Within r²SCAN, CoGa2Se4 (space group I-42m) (on the lattice of MnGa2Se4) is found to have a magnetic moment of 0.00 μB per atom.